1. 4H-SiC (space group P63mc), interstitial O next to interstitial O, 4H polytype, charge -2, Cs symmetry, local vibrational mode: the only one found about its light atoms, an asymmetric C-O-Si stretch: PBEsol at r2SCAN's lattice harmonic frequency 1135 1/cm